[GAM] BaMgGa (space group P4/nmm), point defect In_Mg, 1 of 8 replaced: density of states N(E) averaged over approximately E_F ± 0.4 eV = 0.711 states/eV per atom
[AM05] BaPdSn (space group P213): density of states N(E) averaged over approximately E_F ± 0.4 eV = 0.369 states/eV per atom